DFT results

When the electron-induced dipolar dissociation of gaseous AsClBr2 into Cl⁻ and AsBr2⁺ is calculated with ωB97M-V//ωB97X-D3(BJ) (remark: not checked against measurements), the thermochemical threshold energy at 0 K is 7.91 eV.